{"compound": "Pt3CoTe8", "space_group": "C2/m, #12", "method": "r2SCAN+rVV10", "states at Fermi level with spin-orbit coupling [per eV per atom]": 0.20}
{"compound": "Al2Pd3NiLa2", "space_group": "P3m1, #156", "method": "r²SCAN", "elastic constant (C11) [GPa]": 154, "elastic constant (C12) [GPa]": 72.7, "elastic constant (C13) [GPa]": 61.2, "elastic constant (C33) [GPa]": 110, "elastic constant (C44) [GPa]": 25.5, "elastic constant (C14) [GPa]": 2.5}
{"compound": "IrGd6O12", "space_group": "R-3, #148", "method": "r²SCAN", "mean spins with what they induce (Gd) [μB]": 7, "mean spins with what they induce (Ir) [μB]": 3}
{"compound": "AlAg7F12", "space_group": "P-1, #2", "method": "r²SCAN", "largest spin moment within a sphere [μB]": 0.42}
{"compound": "Pd3Ba", "space_group": "R-3m, #166", "method": "r²SCAN", "nearest neighbours (Pd–Pd) [Å]": 2.72, "nearest neighbours (Ba–Pd) [Å]": 3.20}
{"compound": "KNaSmNbO5", "space_group": "P4/nmm", "method": "r²SCAN", "elastic constant (C11) [GPa]": 199, "elastic constant (C12) [GPa]": 39.8, "elastic constant (C13) [GPa]": 48.8, "elastic constant (C33) [GPa]": 118, "elastic constant (C44) [GPa]": 32.3, "elastic constant (C66) [GPa]": 32.5}
{"compound": "C5H8N4OS", "space_group": "P21/c, #14", "method": "r2SCAN+rVV10", "mean Bader basin volume (C) [Å³]": 8.4, "mean Bader basin volume (H) [Å³]": 4.1, "mean Bader basin volume (O) [Å³]": 16.7, "mean Bader basin volume (N) [Å³]": 15.1, "mean Bader basin volume (S) [Å³]": 26.9}
{"compound": "NaCsGe2", "space_group": "P21/c, #14", "method": "r²SCAN", "volume [Å³ per atom]": 32.3}